Calculated properties

* GaP, (Zn_Ga + Mg_Ga) complex, charge -1, spin 1/2, about Cs symmetry: hybrid DFT (HSE06) (remark: probably depends on the cell's size) combined contribution of all gallium atoms to the net spin magnetisation 0.04 electrons, combined contribution of all magnesium atoms to the net spin magnetisation 0.04 electrons, combined contribution of all phosphorus atoms to the net spin magnetisation 0.89 electrons, combined contribution of all zinc atoms to the net spin magnetisation 0.03 electrons
* GaN, (Li_Ga + In_Ga) complex, charge 0, spin 1, about C1 symmetry: PBEsol on HSE06 geometries combined contribution of all gallium atoms to the net spin magnetisation 0.00 electrons, combined contribution of all indium atoms to the net spin magnetisation 0.00 electrons, combined contribution of all lithium atoms to the net spin magnetisation 0.04 electrons, combined contribution of all nitrogen atoms to the net spin magnetisation 1.95 electrons